First-principles data

| compound | system | theory | remark | result |
|---|---|---|---|---|
| AbC AbC-stacked ZrSSe/ZrSe2 heterobilayer with ZrSSe on top, ordered S-Zr-Se from the bottom | sites lettered from the bottom, anions in capitals, strained to a common lattice | rev-vdW-DF2 | not checked against measurements | valence band maximum with respect to the top-surface vacuum level -5.715 eV; E_C − E_vac,top -5.432 eV |
| SnS-type SnSiSSe monolayer with Si and S on top and Sn and Se on the bottom | relaxed from a polar start | PBEsol | not checked against measurements; another form is lower than the polar one | valence band maximum with respect to the top-surface vacuum level -5.402 eV; E_C − E_vac,top -4.818 eV |
| bilayer of PtSSe (S-Pt-Se from the bottom) on HfS2 in AbC BaC stacking | sites lettered from the bottom, anions in capitals, strained to a common lattice | LDA | not checked against measurements | valence band maximum with respect to the top-surface vacuum level -5.528 eV; E_C − E_vac,top -5.009 eV |
| Janus WSSe homobilayer with atomic sequence Se-W-S-S-W-Se and stacking sequence AbA BcB from bottom to top | under a vertical pressure of 8 GPa, sites lettered from the bottom, anions in capitals | optB86b-vdW | not checked against measurements | valence band maximum with respect to the top-surface vacuum level -4.339 eV; E_C − E_vac,top -3.711 eV |
| bilayer of ZrSSe (Se-Zr-S from the bottom) on SnSe2 in AbC BaC stacking | sites lettered from the bottom, anions in capitals, strained to a common lattice | LDA | not checked against measurements | valence band maximum with respect to the top-surface vacuum level -5.996 eV; E_C − E_vac,top -5.413 eV |
| 1L InS (GaSe type) on polar 1L In2S3 (α-In2Se3 type) | 1×1 on 1×1 cells, the polar layer strained to fit, the polar layer's dipole away from GaSe-type InS, which lies on its sixfold side | rev-vdW-DF2 with spin-orbit coupling | not checked against measurements | energy of the top of the valence band measured from the vacuum level on the upper side, at 0.30 of the distance from Γ to K -6.438 eV; contribution of layer 1 from the bottom to the valence band maximum 16 %; contribution of layer 2 from the bottom to the valence band maximum 84 %; energy of the conduction band bottom at the zone centre with the top-side vacuum level set to zero -5.878 eV; share of the CBM partial charge density in layer 1 from the bottom 88 %; share of the CBM partial charge density in layer 2 from the bottom 12 % |
| 6-layer MoS2 in the AbA CaC AbA BcB CaC AbA stacking sequence | sites lettered from the bottom, anions in capitals | rev-vdW-DF2 | not checked against measurements | valence band maximum with respect to the top-surface vacuum level -5.621 eV; E_C − E_vac,top -4.772 eV |
| a CuInP2S6-type monolayer of AgGaP2S6 | relaxed from a polar start | HSE06 on r²SCAN+rVV10 geometries | not checked against measurements; it has no polar well | VBM at K relative to the vacuum level above -6.504 eV; energy of the conduction band bottom at the zone centre with the top-side vacuum level set to zero -4.098 eV |
| a 3-layer stack of α-In2Se3-type In2S3 (fourfold side up) in AcBbA BaCcB CbAaC stacking | sites lettered from the bottom, anions in capitals | rev-vdW-DF2 with spin-orbit coupling | not checked against measurements; rough, as the gap is nearly or fully closed | VBM energy at 0.29 of the Γ→M path referenced to the vacuum level above -4.414 eV; contribution of layer 1 from the bottom to the valence band maximum 100 %; contribution of layer 2 from the bottom to the valence band maximum 0.00 %; contribution of layer 3 from the bottom to the valence band maximum 0.00 %; vacuum-aligned CBM at fractional position 0.11 along Γ→K (top-side vacuum reference) -4.455 eV; share of the CBM partial charge density in layer 1 from the bottom 99 % |
| a bilayer of boron phosphide on WSSe (Se-W-S from the bottom) in AbA Bc stacking | sites lettered from the bottom, anions in capitals, strained to a common lattice | r²SCAN+rVV10 | not checked against measurements | VBM at K relative to the vacuum level above -5.369 eV; contribution of layer 1 from the bottom to the valence band maximum 2 %; contribution of layer 2 from the bottom to the valence band maximum 98 %; conduction band minimum at K relative to the top vacuum level -4.320 eV; share of the CBM partial charge density in layer 1 from the bottom 7 %; share of the CBM partial charge density in layer 2 from the bottom 93 % |
| antiparallel bilayer of H-WTe2 on SnS2 in AbC BaB stacking | sites lettered from the bottom, anions in capitals, strained to a common lattice | optB86b-vdW | not checked against measurements; rough, as the gap is nearly or fully closed | valence band maximum with respect to the top-surface vacuum level -4.929 eV; E_C − E_vac,top -4.948 eV |
| PtSe2/Al2Se3 heterobilayer with polar α-In2Se3-type Al2Se3 | 1×1 on 1×1 cells, the polar layer strained to fit, the polar layer's dipole towards PtSe2, which lies on its fourfold side | optB86b-vdW | not checked against measurements | valence band maximum with respect to the top-surface vacuum level -4.880 eV; E_C − E_vac,top -4.464 eV |